| Crystal | Case | Theory | Remark | Result |
|---|---|---|---|---|
| (2×1)-reconstructed Si(100) carrying one Cl on every dimer atom | etch step (*Si)2SiCl2 + Cl(g) → (*Si)SiCl3 + *Si• (Cl• breaking the Si-Si back bond; once the site has reacted with 1 Cl2), 1.18 nm² slab cell | transition-state theory on HSE06-D3(BJ)//r²SCAN+rVV10 | this method missed its lab check on barriers; includes the strain of a crowded layer; semilocal DFT tends to lower or remove radicals' barriers; the path was followed in a higher electronic state; the saddle may be that of another motion | log10 k_ads→TS (s⁻¹) at 25 °C, adsorbed state as reactant 9.7; log10 k_ads→TS (s⁻¹) at 250 °C, adsorbed state as reactant 10.8; log10 k_ads→TS (s⁻¹) at 600 °C, adsorbed state as reactant 11.3 |
| clean Si(001)-2×1 | reaction SiH2Cl2(g) → SiHCl2* + H* (dissociative adsorption; SiHCl2 goes to the Ge atom and H to the Si atom) at neighbouring atoms of two dimers in one row (bare Si and bare Ge), 2.36 nm² cell | transition-state theory on rev-vdW-DF2//r²SCAN+rVV10 | r2SCAN+rVV10 missed its lab check on barriers; the path was followed in a higher electronic state | log10 k_ads→TS (k in s⁻¹) at 800 °C 10.0; log10 k_ads→TS (k in s⁻¹) at 1000 °C 10.3 |
| SiO2(101) surface (α-cristobalite) bearing 4.9 OH/nm² as single silanols | reaction O-SiMe3* + NH2 → O-SiMe2(CH2)* + NH3 (hydrogen abstraction by a radical; following O-H* + SiMe3(NMe2) → O-SiMe3* + HNMe2; the grafted Si is bonded to one O of the surface), in-plane supercell area 1.63 nm² | transition-state theory on ωB97M-V//r²SCAN+rVV10 with a CCSD(T) cluster correction | not checked against measurements; depends on whether the radical takes a hydrogen bond | log10 k_ads→TS (k in s⁻¹) at 300 °C 6.9; log10 k_ads→TS (k in s⁻¹) at 400 °C 7.8 |